First-principles data

We ran DFT (r2SCAN) on Y6In2GaP3 (C2/m) (-0.5% biaxial strain in the (010) plane) and found that its largest Y–ligand distance in the first coordination shell is 3.192 Å and its out-of-plane strain normal to (010) is 0.343 %.

We ran hybrid DFT (HSE06) on YP$_5$ (P2$_1$/m) (-1.6% axial strain in the [010] direction) and found that its largest Y–ligand distance in the first coordination shell is 3.034 Å and its average transverse strain is 0.400 %.

We ran DFT (r2SCAN) on LaYPt$_2$ (Amm2) and found that its largest Y–ligand distance in the first coordination shell is 3.089 Å.

When YScInN$_3$ (Imm2) ((001)-plane biaxial strain: -1%) is calculated with DFT (r2SCAN), the largest Y–ligand distance in the first coordination shell is 2.389 Å and the out-of-plane strain normal to (001) is 0.591 %.

We ran DFT (r2SCAN) on Y$_2$Sc$_2$Se$_3$S (Pm) ((001)-plane biaxial strain: -1%) and found that its largest Y–ligand distance in the first coordination shell is 2.959 Å and its out-of-plane strain normal to (001) is 0.825 %.